DFT results

1. amorphous InGaZnO4 (a-InGaZnO4), interstitial H (charge +1): r²SCAN (remark: not checked against measurements; a learned potential made the glass; without the cell's charged background, about 0.2 eV higher per unit of positive charge; with the core hole its sign may differ; some sites aren't minima in HSE06; some sites include a lasting rearrangement of the glass) initial-state O 1s binding-energy shift (averaged over the O other than a hydroxyl's within 4 Å of the defect, relative to the same atoms without it, mean over 61 sites) 0.09 eV, initial-state O 1s binding-energy shift (averaged over the O other than a hydroxyl's within 4 Å of the defect, relative to the same atoms without it, lowest of 61 sites) -0.31 eV, initial-state O 1s binding-energy shift (averaged over the O other than a hydroxyl's within 4 Å of the defect, relative to the same atoms without it, highest of 61 sites) 0.23 eV